Pd₆Ni₂Fe in Fmmm by DFT-r2SCAN -> minimum iron–palladium bond distance d_min 2.59 Å, minimum nickel–palladium bond distance d_min 2.59 Å
Sn₆IrSr₂ in Amm2 by DFT-r2SCAN -> N(EF) 0.50 per eV per atom
CaW(PO4)2 in C2/m by r2SCAN+U -> hole mass 3° off the bc-plane normal 4.8 m0, hole effective mass along b 7.1 m0, hole effective mass at 3° from the c axis 24 m0
CoNiIr2 in I-4m2 by DFT-r2SCAN -> magnetization M 0.0 μB per atom
C₆H₆N₆O₃ in P2₁/m by r2SCAN+rVV10 -> occupation n_2p per C atom 2.6, centroid of the occupied C 2p PDOS (E_VBM = 0) -4.65 eV, occupation n_1s per H atom 0.6, centroid of the occupied H 1s PDOS (E_VBM = 0) -4.08 eV, occupation n_2p per O atom 4.0, centroid of the occupied O 2p PDOS (E_VBM = 0) -4.36 eV
Rh₆LaGe₃Si in P-6m2 by DFT-r2SCAN -> CIELAB lightness L* 77, CIELAB red-green coordinate a* 3, b* 1, C* (CIELAB color) 3
PtSiS in Pbca by DFT-r2SCAN -> minimum silicon–sulfur bond distance d_min 2.21 Å, minimum platinum–silicon bond distance d_min 2.36 Å
HfRhZn2 in Pmmn by DFT-r2SCAN -> electric field gradient Vzz at Hf 19.5 ×10²¹ V/m², asymmetry parameter of the electric field gradient at Hf 0.34, modulus of the hafnium nuclear quadrupole coupling e²Qq/h 1592 MHz, highest nuclear quadrupole resonance frequency of hafnium 337 MHz, electric field gradient Vzz at Rh 2.85 ×10²¹ V/m², asymmetry parameter of the electric field gradient at Rh 0.30